We ran r2SCAN+rVV10 on the band of the O-H stretch of weakly hydrogen-bonded OH bonded to Si (the lower in wavenumber of 2 such; one mode per cell) at the reacting site before the step O-H* + Hf(MeCp)2Me(OMe) → O-Hf(MeCp)2Me* + MeOH on OH-terminated α-cristobalite SiO$_{2}$(101) with 4.9 single Si-OH groups per nm² (1.6 nm² supercell) (remark: such values missed their lab check in r2SCAN+rVV10; rough for a hydrogen-bonded group) and found that its Morse-estimated fundamental ν$_{01}$ is 3500 cm⁻¹.